a CaZnF$_{4}$ (101) [I4$_{1}$/a]/B$_{6}$As (01-12) [R-3m] stack was studied in r2SCAN+rVV10, where its work of interfacial separation equals 2.33 J/m², its minimum interfacial distance equals 1.42 Å and its interface dipole (ID) equals -0.848 eV.

a CaF$_{2}$ (111) [Fm-3m]/TlErS$_{2}$ (0001) [R-3m] stack was studied in r2SCAN+rVV10, where its work of interfacial separation equals 0.199 J/m², its minimum interfacial distance equals 3.20 Å and its interface dipole (ID) equals -0.0550 eV.